WC gives Pu$_{2}$O$_{2}$S (space group P$\bar{3}$m1) (+0.8% uniaxial strain parallel to [0001]) a magnetic moment per atom of 2.0 μB/atom.
DFT-PBEsol gives Pb$_{5}$S$_{2}$SeTe$_{2}$ (space group I4mm) a power reflection coefficient at 589 nm of 57.35 %, a refractive index at a wavelength of 589 nm of 5.407, a k at 589 nm of 3.108, a refractive index at a wavelength of 193 nm of 1.148 and a k at 193 nm of 1.759.
HSE06+D3 predicts that AlInSi$_{2}$S$_{6}$ (space group P312) has a calculated smallest direct gap of 3.154 eV, an isotropic shear modulus μ (Hill approximation) of 17.44 GPa, a Hill Young's modulus E$_{H}$ of 44.22 GPa, an elastic tensor component C$_{11}$ of 148.7 GPa, an elastic tensor component C$_{12}$ of 43.64 GPa and an elastic tensor component C$_{13}$ of 3.55 GPa.
DFT-PBEsol predicts that RuPt$_{4}$NiSi$_{4}$ (space group Amm2) (+0.5% uniaxial strain parallel to [100]) has a calculated VBM–CBM gap of 0.0 eV.
HISS gives HfZrCo2Cu2Zn2 (space group P-4m2) a calculated VBM–CBM gap of 0.0 eV.
SOGGA11 gives TaRu$_{4}$ (space group I4/m) a formation energy per atom of -0.1 eV per atom.
DFT (r2SCAN) gives MoRhNi$_{2}$ (space group P4/mmm) a V/N of 13 Å^3/atom.
hybrid DFT (HSE06) gives NpNi$_{2}$Pb$_{2}$ (space group I4/mmm) (remark: doubtful: the cells may be in different spin or electronic states, so their differences needn't come from the stated change) a largest local magnetic moment (spin contribution) of 4.002 μB.
DFT (LDA) predicts that RbBe$_{4}$As$_{3}$ (space group P4/mmm) (lattice fixed to that of CsBe$_{4}$As$_{3}$) has a calculated smallest direct gap of 0.779 eV.
DFT-PBEsol gives Ta$_{5}$VRhNi (space group P1) (P1 configuration, 50% heteroatomic pairs) a V/N of 16 Å^3/atom.
PET-OMat-S (machine-learned potential) gives Ta$_{3}$SnC$_{4}$ (space group Pm) an isotropic shear modulus μ (Hill approximation) of 58.02 GPa, a Hill Young's modulus E$_{H}$ of 155.1 GPa, a Hill-averaged Poisson ratio of 0.337, a speed of sound (longitudinal, polycrystalline) of 4.697 km s⁻¹, a polycrystalline transverse sound velocity of 2.332 km s⁻¹ and a Debye temperature Θ$_{D}$ from the average sound velocity of 324.8 K.
hybrid DFT (HSE06) gives Magnéli phase V$_{8}$O$_{15}$ (+2.25% uniaxial strain parallel to [010]) (remark: doubtful) a calculated VBM–CBM gap of 0.4 eV.
DFT-PBEsol gives Pb$_{2}$Cd$_{3}$SeTe$_{4}$ (space group Cm) a V/N of 35 Å^3/atom.
DFT (r2SCAN) gives Sr$_{6}$TeS$_{4}$Se (space group C2/m) (0.5 GPa) a calculated VBM–CBM gap of 2.5 eV.
DFT (r2SCAN) gives Cu$_{2}$InSn (space group Pmc2$_{1}$) a ΔE relative to Pmmn of 53.92 meV per atom.
DFT (r2SCAN) gives UPdAs$_{2}$ (space group P4/nmm) a magnetic moment per atom of 0.4 μB/atom.